Task: estimate the r2SCAN+rVV10 result for Rb4Si2Se3S3 (Cm, no. 8).
Answer: volume 30.7 Å³/atom

Q: What does r2SCAN give for CoNiSr2N2 (P42/mnm, no. 136)?
A: The volume is 16.7 Å³/atom.

Q: What does PBE give for Cs2CdCrCl6 (P42/mnm)?
A: The volume is 29.3 Å³/atom.

Task: estimate the r2SCAN result for Mn2Mg3LiTe6 (P-4m2, no. 115).
Answer: volume 32.5 Å³/atom

Q: What does r2SCAN give for Sr7Cs34S24 (P1, no. 1)?
A: The volume is 42.0 Å³/atom.

Q: What does r2SCAN+rVV10 give for CrLi3I6 (C2/m, no. 12)?
A: The volume is 29.9 Å³/atom.

Task: estimate the PBE result for sodium hexachlorotitanate(III) (P21/c, no. 14).
Answer: volume 24.0 Å³/atom

Task: estimate the r2SCAN result for CrB-type RhTh.
Answer: volume 23.2 Å³/atom

Q: What does r2SCAN give for Zn2IrRu (Fm-3m, no. 225)?
A: The volume is 13.5 Å³/atom.

Q: What does r2SCAN+rVV10 give for TcLi2Br6 (C2/m, no. 12)?
A: The volume is 24.9 Å³/atom.

Task: estimate the PBE result for AgF4 (I4/mmm, no. 139).
Answer: volume 15.7 Å³/atom

Task: estimate the r2SCAN+rVV10 result for Be4OF6 (P42/nmc, no. 137).
Answer: volume 9.3 Å³/atom

Task: estimate the r2SCAN+U result for WCoBaO6 (P312, no. 149).
Answer: volume 14.3 Å³/atom

Q: What does r2SCAN give for beryllium phosphide (Ia-3, no. 206)?
A: The volume is 13.2 Å³/atom.

Q: What does r2SCAN+U give for ZnCeF6 (Fm-3m, no. 225)?
A: The volume is 18.2 Å³/atom.

Task: estimate the r2SCAN result for PbW2O7 (I4/mmm).
Answer: volume 12.8 Å³/atom